m-ZrO2, Cl substituting for O paired with Hf substituting for Zr, charge 0, spin 1/2, on the O site with 3 Zr at a mean 2.09 Å, about C1 symmetry, nucleus: Zr with 6 O at 2.10 to 2.27 Å and 1 Cl at 2.44 Å, with the most spin
functional: PBEsol on HSE06 geometries
remark: hardly checked against measurements for such a metal; much of the isotropic part may be the PAW potential's error; the isotropic part is numerically unsure by about 3 MHz; the orbital term is left out, and may be large; the isotropic part lacks core polarization
⁹¹Zr isotropic hyperfine coupling constant: 35.7 MHz

HfZrO4 (space group Pc), Y substituting for Zr paired with an O-site vacancy, polar orthorhombic phase, Hf and Zr in alternate (001) planes, charge +2, spin 1/2, on the O site with 1 Hf and 2 Zr at a mean 2.11 Å, about C1 symmetry, nucleus: Zr with 7 O at 2.02 to 2.27 Å, 3.07 Å from the atom with the most spin
functional: DFT-HSE06
remark: the isotropic part is numerically unsure by about 3 MHz; the isotropic part lacks core polarization
⁹¹Zr isotropic hyperfine coupling constant: 3.83 MHz